| Formula | Symmetry | Functional | Mean Ca Bader volume [Å^3] | Mean Ag Bader volume [Å^3] | Mean Sn Bader volume [Å^3] |
|---|---|---|---|---|---|
| tetragonal Sn2Ag6Ca | No. 123 | DFT-r2SCAN | 16.3 | 19.8 | 29.2 |